First-principles data

bronze-phase TiO$_2$, +0.75% isotropic strain within the (100) plane / DFT-PBEsol / mean electron effective mass 1.99 m_e; vs observed: unstrained TiO2 (anatase, I41/amd): electron mass 1 m_e (approximate)
SiGe (P-3m1) / GFN1-xTB (tight binding) / mean electron effective mass 0.34 m_e
ordered Ga$_{0.75}$Al$_{0.25}$P (R3m, rhombohedral), +2.4% equibiaxial strain in (0001), other strain components zero / DFT-PBE / mean electron effective mass 0.14 m_e
W$_3$MoSe$_6$Te$_2$ (Pmm2, orthorhombic), +5.4% [010]/[001] shear strain / PBE+D3(BJ) / mean electron effective mass 0.71 m_e
Li2TaNbO6 (R3) / mBJ (remark: doubtful) / mean electron effective mass 1.72 m_e
LaTaO4 (P-4m2) / DFT (LDA) / mean electron effective mass 0.79 m_e
TiSi$_3$C$_4$ (P$\bar{4}$m2, tetragonal) / GFN1-xTB (tight binding) (remark: doubtful) / mean electron effective mass 5.30 m_e
YScAlInN4 (Cm), +2.4% uniaxial strain along [001] / DFT-PBE / mean electron effective mass 0.43 m_e
Ba$_2$TiSnO$_6$ (P4/mmm, tetragonal) / LAK (remark: doubtful) / mean electron effective mass 0.74 m_e
HfZr$_2$SiO$_8$ (Pmm2, orthorhombic) / DFT-PBE / mean electron effective mass 0.41 m_e
SnHf$_3$O$_8$ (P3m1, trigonal), -1% isotropic strain within the (10$\bar{1}$0) plane / DFT-PBE / mean electron effective mass 1.04 m_e
Zn$_2$Ge$_2$AsP$_3$ (C2, monoclinic), at p = 6 GPa / PBE+D3 / mean electron effective mass 0.36 m_e
ordered AlP$_{0.75}$As$_{0.25}$ (Amm2, orthorhombic), +1% isotropic strain within the (001) plane / GLLB-SC (remark: doubtful) / mean electron effective mass 0.32 m_e
MnZnS$_2$ (Cm, monoclinic) / DFT (LDA) (remark: doubtful) / mean electron effective mass 1.08 m_e
Bi$_2$AsPO$_8$ (C2, monoclinic) / DFT-PBE / mean electron effective mass 0.88 m_e
Hf3ZrO8 (P-42m), -3% uniaxial strain along [001] / DFT (LDA) / mean electron effective mass 0.78 m_e